* Li3IrH6 [P-31m]: r2SCAN meta-GGA energy of formation -0.54 eV per atom